Computed values

Atomic phosphorus adsorbed on the (100) surface of cubic Cu in Fm-3m, No. 225 (unreconstructed vicinal (9 -1 1) surface, steps along [011], 11.4 Å terraces, one P per 7.6 Å of step, P at the step bonded to 2 step-foot, 2 terrace and 1 step-edge Cu) was studied in DFT-PBEsol, where its height relative to the unrelaxed step edge equals -0.34 angstrom, its lateral offset from the unrelaxed step edge toward the lower terrace equals 2.44 angstrom and its minimum P-Cu distance equals 2.28 angstrom.